When a Zn atom (neighbours O at 1.92, 1.95 and 1.97 Å; H at 1.63 Å; nearest metal Ga at 3.09 Å; 1.63 Å from the defect) at an O vacancy holding one H (charge -1; as H on metal; the missing O was bonded to 1 Ga and 3 Zn; nearest metals Zn at 1.7 Å, Zn at 1.9 Å, Ga at 2.2 Å, Zn at 2.6 Å and Ga at 3.2 Å) in amorphous gallium-zinc oxide (1:1 Ga:Zn) is calculated with r2SCAN (remark: such values missed their lab check; a learned potential made the glass; metals trap two of the electrons), the quadrupole coupling C_Q of ⁶⁷Zn is -16.6 MHz and the field-gradient asymmetry η is 0.30.